Simulation summary

Calculations on Ag<sub>7</sub>In<sub>3</sub> (P3m1) (-1.5% biaxial strain in the (0001) plane) with LDA (VWN) yield a computed band gap of 0.00 eV. Calculations on NiPS<sub>3</sub> (nickel hexathiohypodiphosphate) (C2/m) (+1% biaxial strain in the (001) plane, other dimensions held) with LDA (remark: doubtful: the gap is so narrow that the bands may be inverted) yield a reciprocal of the direction-averaged inverse hole effective mass of 0.717 m0. Calculations on HfZrPt<sub>3</sub>Ni<sub>3</sub> (P6<sub>3</sub>/mmc) with PBE yield a mean atomic volume of 14.9 A^3/atom. Calculations on Zn<sub>2</sub>SeTe (P3m1) (+1% biaxial strain in the (0001) plane) with Stillinger-Weber (force field) (remark: without LO-TO splitting) yield a highest-frequency Γ mode without LO–TO splitting of 310 cm⁻¹. With PBE+D3(BJ), we obtain for WMoTe<sub>4</sub> (Pm) (-3% biaxial strain in the (001) plane, other dimensions held) a computed band gap of 0.00 eV. Calculations on ZnBi<sub>2</sub>SnO<sub>6</sub> (R3) with MACE-MPA-0 (machine-learned potential) yield a K<sub>0</sub> of 80 GPa. Calculations on ZnSiN<sub>2</sub> (zinc silicon nitride) (R3m) with PET-MAD-S 1.6+D3(BJ) (machine-learned potential) (remark: without LO-TO splitting) yield a highest-frequency Γ mode without LO–TO splitting of 1024 cm⁻¹. Calculations on ZnHgI<sub>4</sub> (P-4m2) (-2.4% biaxial strain in the (001) plane) with PET-OMat-S+D3(BJ) (machine-learned potential) (remark: without LO-TO splitting) yield a highest-frequency Γ mode without LO–TO splitting of 205 cm⁻¹. Calculations on Ga<sub>2</sub>B<sub>2</sub>N<sub>3</sub>As (Pmm2) (at 2 GPa) with HSE06@PBE yield a computed smallest direct gap of 2.231 eV. Experimentally, unstrained VC (NaCl type, Fm-3m) has a band gap of 0 eV (a metal, no gap). Calculations on WC-type vanadium(IV) carbide (+2% biaxial strain in the (0001) plane) with r2SCAN yield a computed band gap of 0.00 eV. Calculations on a 2D sheet of MoSeTe (-1.2% biaxial strain in its plane) with PBEsol yield a computed smallest direct gap of 1.535 eV. With PBE, we obtain for SnGeSi<sub>2</sub>O<sub>8</sub> (Pmmm) (remark: without LO-TO splitting) a highest-frequency Γ mode without LO–TO splitting of 880 cm⁻¹. Calculations on In<sub>6</sub>SbAs<sub>2</sub>P<sub>3</sub> (P31m) (+2% biaxial strain in the (0001) plane) with GFN1-xTB (tight binding) yield a mean atomic volume of 28.8 A^3/atom. With LDA, we obtain for MgPbSSe (R3m) (-1.6% biaxial strain in the (11-20) plane) a m<sub>e</sub>* of 0.26 m0. With CHGNet 0.3.0 (machine-learned potential), we obtain for WRuIr2 (Pmm2) (+2% uniaxial strain along [001], other dimensions held) an energy relative to the unstrained structure of 7.110 meV per atom and a stress along the uniaxial loading direction (positive for tension) of 7.468 GPa. With PBE, we obtain for HfZrTi2Si8 (Cm) a shortest Zr nearest-neighbour distance of 2.688 Å and a maximum distance from Zr to its first-shell neighbors of 3.015 Å. Calculations on IrCo<sub>2</sub>Ni (P3m1) (+1% uniaxial strain along [1-100], other dimensions held) with PBE yield a nearest-neighbor distance averaged over all atoms of 2.503 Å, a shortest Ir nearest-neighbour distance of 2.605 Å and a maximum distance from Ir to its first-shell neighbors of 2.636 Å. With optB88-vdW, we obtain for Sc<sub>5</sub>Ru<sub>3</sub> (P6<sub>3</sub>/mcm) an average DOS within approximately ±0.4 eV of the Fermi level of 0.735 states/eV per atom. With PBEsol, we obtain for Ba<sub>2</sub>Hf<sub>7</sub>Se<sub>16</sub> (R-3) a mean atomic volume of 25.4 A^3/atom. With GLLB-SC, we obtain for Ga3PAs2 (P3m1) a computed band gap of 1.37 eV. With MACE-MPA-0 (machine-learned potential), we obtain for Ti<sub>3</sub>LaB (Pm-3m) a ΔE<sub>f</sub> of 0.09 eV per atom. Calculations on CuPt-ordered InGaAs<sub>2</sub> (R3m) (+1.6% biaxial strain in the (0001) plane) with PBE yield an a of 4.291 Å, a lattice constant c of 20.58 Å, a ρ of 5.078 g/cm3, a nearest-neighbor distance averaged over all atoms of 2.554 Å, a shortest As nearest-neighbour distance of 2.488 Å and a maximum distance from As to its first-shell neighbors of 2.679 Å. With revTPSS, we obtain for MoFeNi2 (Pmmm) a net magnetic moment μ of 0.00 μ_B/atom. With PBEsol, we obtain for Zn4S2SeTe (P3m1) (P3m1 order with 40% unlike pairs) a ΔE relative to the P3m1 ordered structure (20% unlike pairs) of 0.688 meV per atom.